Calculated properties

[transition-state theory on rev-vdW-DF2//r2SCAN+rVV10] bare, siloxane-bridged (0001) surface of α-quartz SiO2, reaction H2 → H* + H* (dissociative adsorption), simulation cell of area 1.44 nm² (remark: r2SCAN+rVV10 missed its lab check on barriers; another bond may react more easily; may be largely strain): decadic logarithm of the rate of passage over the barrier (s⁻¹ per empty site) starting from gas at 1 Torr and 100 °C = -40.8, decadic logarithm of the rate of passage over the barrier (s⁻¹ per empty site) starting from gas at 1 Torr and 200 °C = -31.3, decadic logarithm of the rate of passage over the barrier (s⁻¹ per empty site) starting from gas at 1 Torr and 300 °C = -25.1, decadic logarithm of the rate of passage over the barrier (s⁻¹ per empty site) starting from gas at 1 Torr and 400 °C = -20.8